DFT results

Within PET-OMAD-S (machine-learned potential), Ca2PCl (space group R-3m) is found to have an energy of formation of -1.71 eV per atom. Sr3BaS4 (space group P4/mmm) was studied in PBEsol, where its energy of formation equals -2.17 eV per atom. LuInSe2 (space group R-3m) was studied in r2SCAN, where its energy of formation equals -1.44 eV per atom. BaRh2Sn2 (space group I4/mmm) was studied in PBEsol, where its energy of formation equals -0.61 eV per atom. MgZn3S2Te2 (space group R3m) was studied in HSE06 (remark: doubtful: it includes the strain energy of another functional's geometry), where its energy of formation equals -0.89 eV per atom. LaAuInGa2 (space group Imm2) was studied in r2SCAN+SOC, where its energy of formation equals -0.70 eV per atom. MnNiF6 (space group R-3) was studied in HSE06, where its energy of formation equals -2.46 eV per atom. LiSc2NbO6 (space group R3) was studied in LDA, where its energy of formation equals -3.46 eV per atom. Within MACE-MPA-0 (machine-learned potential), V2Co3 (space group I4/mmm) is found to have an energy of formation of -0.08 eV per atom. Within PBEsol, HfTa2O7 (space group Pa-3) is found to have an energy of formation of -2.97 eV per atom. Within r2SCAN+SOC, CdHg2Be2Te5 (space group R3m) (remark: doubtful: it includes the strain energy of another functional's geometry) is found to have an energy of formation of -0.29 eV per atom. Within SCAN, Mo4V2C3 (space group P31m) is found to have an energy of formation of -0.26 eV per atom. Within r2SCAN, LaIrPt (space group P-6m2) is found to have an energy of formation of -0.90 eV per atom. HfZrMo4 (space group F-43m) was studied in PBEsol, where its energy of formation equals -0.15 eV per atom. Pb5SnSe3Te3 (space group P3m1) was studied in r2SCAN, where its energy of formation equals -0.54 eV per atom. Within LAK, Mg2Hg2ZnS5 (space group R3m) (remark: doubtful: it includes the strain energy of another functional's geometry) is found to have an energy of formation of -0.90 eV per atom. Within rVV10, Bi3SbSe6 (space group Pm) is found to have an energy of formation of -0.35 eV per atom. Ga5AlP3As3 (space group P3m1) was studied in r2SCAN+D3(BJ), where its energy of formation equals -0.51 eV per atom. Within PET-OMAD-S (machine-learned potential), MgAg2Zn3 (space group P6/mmm) is found to have an energy of formation of -0.10 eV per atom. Within LDA, InY4Ga3 (space group P4/mmm) is found to have an energy of formation of -0.62 eV per atom. Ga4C2SSe (space group I-4) was studied in r2SCAN (remark: doubtful: two programs disagree under PBEsol), where its energy of formation equals -0.24 eV per atom. MgTaN2 (space group R-3m) was studied in RPA@r2SCAN (remark: doubtful: it includes the strain energy of another functional's geometry), where its energy of formation equals -1.18 eV per atom. Within r2SCAN+rVV10, AgHg2AlSe3S (space group Cm) is found to have an energy of formation of -0.50 eV per atom. W3GeSi2 (space group P4/mmm) was studied in HSE06 (remark: doubtful: it includes the strain energy of another functional's geometry), where its energy of formation equals 0.33 eV per atom.